{"compound": "hexagonal Mg2PCl", "space_group": "P-6m2, hexagonal", "method": "r2SCAN meta-GGA", "mean atomic volume [Å3/atom]": 22}